Simulation summary

- Cu2PdSe3 (space group C2/m): DFT (r2SCAN) intraband plasma frequency 2.73 eV, root-mean-square Fermi velocity 2.79 ×10⁵ m/s, product of resistivity and mean free path 20.2 ×10⁻¹⁶ Ω m², lowest free-carrier plasma energy 2.12 eV, maximum plasma frequency 3.24 eV, electrical resistivity times electron mean free path (ρ·λ) for transport along the best axis 14.1 ×10⁻¹⁶ Ω m²
- La₆Sn₂GeTe₃ (space group C2/m): r²SCAN+rVV10 intraband plasma frequency 1.20 eV, root-mean-square Fermi velocity 3.52 ×10⁵ m/s, product of resistivity and mean free path 135 ×10⁻¹⁶ Ω m², lowest free-carrier plasma energy 1.08 eV, maximum plasma frequency 1.31 eV, electrical resistivity times electron mean free path (ρ·λ) for transport along the best axis 122 ×10⁻¹⁶ Ω m²
- NbVW₂ (space group Immm): DFT (r2SCAN) intraband plasma frequency 7.05 eV, root-mean-square Fermi velocity 6.10 ×10⁵ m/s, product of resistivity and mean free path 6.74 ×10⁻¹⁶ Ω m², lowest free-carrier plasma energy 6.53 eV, maximum plasma frequency 7.40 eV, electrical resistivity times electron mean free path (ρ·λ) for transport along the best axis 6.36 ×10⁻¹⁶ Ω m²
- HfPd₄Pt₃ (space group Immm): DFT (r2SCAN) intraband plasma frequency 4.06 eV, root-mean-square Fermi velocity 3.80 ×10⁵ m/s, product of resistivity and mean free path 13.4 ×10⁻¹⁶ Ω m², lowest free-carrier plasma energy 3.20 eV, maximum plasma frequency 4.52 eV, electrical resistivity times electron mean free path (ρ·λ) for transport along the best axis 10.3 ×10⁻¹⁶ Ω m²
- CaAu₂Ge₂ (space group I4/mmm): DFT (r2SCAN) intraband plasma frequency 5.85 eV, root-mean-square Fermi velocity 9.81 ×10⁵ m/s, product of resistivity and mean free path 14.3 ×10⁻¹⁶ Ω m², lowest free-carrier plasma energy 5.26 eV, maximum plasma frequency 6.89 eV, electrical resistivity times electron mean free path (ρ·λ) for transport along the best axis 10.9 ×10⁻¹⁶ Ω m²
- LaPd₃Zn₂ (space group P6/mmm): DFT (r2SCAN) intraband plasma frequency 4.59 eV, root-mean-square Fermi velocity 5.93 ×10⁵ m/s, product of resistivity and mean free path 14.9 ×10⁻¹⁶ Ω m², lowest free-carrier plasma energy 3.56 eV, maximum plasma frequency 6.15 eV, electrical resistivity times electron mean free path (ρ·λ) for transport along the best axis 9.47 ×10⁻¹⁶ Ω m²
- BaCo₄B₄ (space group P4₂/n): DFT (r2SCAN) intraband plasma frequency 2.25 eV, root-mean-square Fermi velocity 2.48 ×10⁵ m/s, product of resistivity and mean free path 26.4 ×10⁻¹⁶ Ω m², lowest free-carrier plasma energy 2.07 eV, maximum plasma frequency 2.58 eV, electrical resistivity times electron mean free path (ρ·λ) for transport along the best axis 18.9 ×10⁻¹⁶ Ω m²
- LaMg₆Ag (space group R-3m): DFT (r2SCAN) intraband plasma frequency 3.92 eV, root-mean-square Fermi velocity 5.45 ×10⁵ m/s, product of resistivity and mean free path 18.5 ×10⁻¹⁶ Ω m², lowest free-carrier plasma energy 3.64 eV, maximum plasma frequency 4.42 eV, electrical resistivity times electron mean free path (ρ·λ) for transport along the best axis 15.1 ×10⁻¹⁶ Ω m²